Calculated properties

Formula & Symmetry & System & Theory & Electron work function [eV] \\
\hline
U2Co3Be & P63/mmc & (11-20) surface, no spin & DFT (PBEsol) & 3.91 \\
Ra$_{2}$Hf$_{6}$N$_{9}$ & P2$_{1}$/c & (001)-oriented surface & DFT (r2SCAN) & 2.66 \\
ThRu$_{2}$Ga$_{2}$ & Fddd & (101)-oriented surface & DFT (r2SCAN) & 3.90 \\
A15 Nb$_{3}$In & - & (221)-oriented surface & DFT (r2SCAN) & 3.94 \\
Hf3Mo2Si4 & P212121 & (031) surface & DFT (r2SCAN) & 4.25 \\
Hf$_{3}$Nb$_{2}$Si$_{3}$ & P6$_{3}$/mcm & (10$\bar{1}$2)-oriented surface & DFT (r2SCAN) & 4.06 \\
AcRh$_{2}$Si$_{2}$ & P2$_{1}$/c & (011)-oriented surface & DFT (r2SCAN) & 2.84 \\
Hf4O5 & I4/m & (110) surface & DFT (r2SCAN) & 3.71 \\
Zr$_{12}$C$_{8}$S$_{5}$ & R3m & (0001)-oriented surface & DFT (r2SCAN) & 6.67 \\
ZrRhGe & F$\bar{4}$3m & (110)-oriented surface & DFT (r2SCAN) & 3.78 \\
CuSb & P63/mmc & (11-22) surface & DFT (r2SCAN) & 4.56 \\
Mn$_{3}$B & P4$_{2}$/n & (120)-oriented surface & DFT (r2SCAN) & 4.23 \\
LaNi$_{4}$Si & Cmmm & (221)-oriented surface, spin polarization neglected & DFT (r2SCAN) & 3.62 \\
TiWFe$_{4}$BeSi & I4$_{1}$md & (110)-oriented surface, spin polarization neglected & DFT (r2SCAN) & 4.68 \\
Zr$_{3}$Ag$_{2}$Al & P4/mmm & (110)-oriented surface & DFT (r2SCAN) & 3.73 \\
Y$_{5}$Rh$_{4}$Ge$_{10}$ & P4/mbm & (110)-oriented surface & DFT (r2SCAN) & 3.49 \\